Calculated properties

According to PBEsol, ZrSnS3Te [P1] (superlattice with a 1 + 1 repeat) has a CBM effective mass of 0.97 m₀. At the PBEsol level, KLaHfTiO6 [Pmm2] (2 + 2 superlattice) shows a ρ_calc of 6.485 g/cm³, an average nearest-neighbor distance of 2.097 Å, a unit-cell parameter a of 3.987 Å, a lattice parameter b of 15.94 Å, a c-axis length of 4.032 Å and a mean interatomic distance between titanium and its 6 nearest neighbouring atoms of 1.984 Å. At the PBEsol level, Pd2Fe2CoPtNi2 [Pmmm] (superlattice with a 2 + 2 repeat) (remark: doubtful: it includes the strain energy of another functional's geometry) shows a ΔE_f of -0.05 eV/atom. According to PBE+D3(BJ), VMoSSeTe2 [P3m1] (superlattice with a 2 + 2 repeat) has a ΔE_f of -0.54 eV/atom. At the r²SCAN+D3(BJ) level, an ultrathin sheet of Sb2Se2Te (double layer, interlayer rotation 180°, Se–Se eclipsed across the interface) shows an E_vac − E_CBM of 4.58 eV. According to rev-vdW-DF2, an ultrathin sheet of SnSTe (bilayer, parallel stacking, Te over S) has a near-Fermi-level density of states (DOS, window half-width ≈ 0.2 eV) of 0.451 states/eV per atom and a binding energy per unit area between the two layers of 0.203 J/m^2. According to rev-vdW-DF2, an ultrathin sheet of CoBr2 (parallel-stacked bilayer with Br directly above non-interfacial Br) has a net spin moment of 1.00 μ_B/atom. According to r²SCAN+rVV10, an ultrathin sheet of BN (bilayer, one layer rotated by 180°, N at the hollow site) has a binding energy per unit area between the two layers of 0.305 J/m^2. At the PBEsol level, InGaAl2N4 [P3m1] (2 + 2 superlattice) shows a ρ_calc of 5.144 g/cm³, an average nearest-neighbor distance of 1.929 Å, a unit-cell parameter a of 3.223 Å, a c-axis length of 21.14 Å, a mean interatomic distance between gallium and its 4 nearest neighbouring atoms of 1.964 Å and a mean interatomic distance between indium and its 4 nearest neighbouring atoms of 2.100 Å. At the BLYP+D3(BJ) level, In2Al2As2BiSb [Pmm2] (1 + 1 superlattice) shows a ΔE_f of -0.19 eV/atom. At the PBE+D3(BJ) level, WMoS2Te2 [P3m1] shows a ρ_calc of 8.152 g/cm³, an average nearest-neighbor distance of 2.519 Å, a unit-cell parameter a of 3.318 Å, a c-axis length of 12.80 Å and a mean interatomic distance between sulfur and its 3 nearest neighbouring atoms of 2.420 Å. According to PBE, Ti [Fm-3m] has a calculated VBM–CBM gap of 0.00 eV. When Ti (P63/mmc) is measured, the band gap is 0 eV (a metal, no gap). At the PBE+D3(BJ) level, an ultrathin sheet of GaSe shows an ionisation energy of 5.86 eV. At the BLYP level, Mo2P2O [R-3m] shows a ΔE_f of -0.59 eV/atom. At the PET-OMat-S (machine-learned potential) level, WCrN2 [Pmma] shows a ΔE_f of -0.38 eV/atom. At the PBE level, Sc4AlInN6 [Pmmm] (superlattice with a 1 + 1 repeat) shows a ρ_calc of 4.948 g/cm³, an average nearest-neighbor distance of 2.210 Å, a unit-cell parameter a of 3.170 Å, a lattice parameter b of 4.527 Å, a c-axis length of 9.486 Å and a mean interatomic distance between indium and its 6 nearest neighbouring atoms of 2.299 Å. According to PET-MAD-S 1.6 (machine-learned potential), LiAu3 [P6_3/mmc] has a ΔE_f of -0.33 eV/atom. At the SCAN level, CoPtGeSi [P4mm] (remark: doubtful) shows a near-Fermi-level density of states (DOS, window half-width ≈ 0.4 eV) of 0.500 states/eV per atom. According to PBEsol, MgSO4 [Cmcm] has a calculated VBM–CBM gap of 5.48 eV. At the SCAN level, a sheet of ScGaS3 (remark: doubtful: it includes the strain energy of another functional's geometry) shows a ΔE_f of -1.48 eV/atom. According to PBE, Au2CuPdIn3Sn [Pmm2] (superlattice with a 3 + 3 repeat) has a mean interatomic distance between palladium and its 9 nearest neighbouring atoms of 2.844 Å. At the PBE level, NbCr2RuCN [Pm] (superlattice with a 2 + 2 repeat) shows a calculated VBM–CBM gap of 0.00 eV. According to r²SCAN+rVV10, YTaSiGe [Pc] (superlattice with a 2 + 2 repeat) (remark: doubtful: it includes the strain energy of another functional's geometry) has a ΔE_f of -0.51 eV/atom. At the HSE06 level, an ultrathin sheet of GeBrI (bilayer, parallel stacking, I over Ge) shows a calculated VBM–CBM gap of 2.71 eV. At the r²SCAN level, KSnP [P63mc] shows a ΔE_f of -0.45 eV/atom. At the revPBE level, In3AlP4 [Cm] shows an atomic volume of 25.7 Å3/atom. At the PET-OMat-S (machine-learned potential) level, NbWMo2C2Si2 [P3m1] (superlattice with a 2 + 2 repeat) shows a ΔE_f of -0.15 eV/atom. At the MACE-MPA-0+D3(BJ) (machine-learned potential) level, In2AlGaO6 [P-3m1] (superlattice with a 2 + 2 repeat) shows a Voigt–Reuss–Hill shear modulus of 78.72 GPa, an E_VRH of 205.4 GPa, a Poisson's ratio (Hill) of 0.305, a longitudinal wave velocity of the polycrystalline aggregate of 6.758 km s⁻¹, a shear sound speed (polycrystalline) of 3.581 km s⁻¹ and a Θ_D (elastic) of 529.1 K. According to LDA, a sheet of HgGeSe2 (two layers, turned 180°, Se over Se) (remark: doubtful: the gap is so narrow that the bands may be crossed or inverted) has a calculated VBM–CBM gap of 0.09 eV. According to PBEsol, Ga3PAsSb [Imm2] (remark: doubtful: the gap is so narrow that the bands may be inverted) has a harmonic mean of the directional hole effective masses of 0.065 m₀. At the HSE03 level, NaLiTeSe [P3m1] (superlattice with a 2 + 2 repeat) shows a calculated VBM–CBM gap of 0.62 eV. According to LDA, Pb4C2SnGe [P3m1] (superlattice with a 2 + 2 repeat) has a near-Fermi-level density of states (DOS, window half-width ≈ 0.4 eV) of 0.440 states/eV per atom.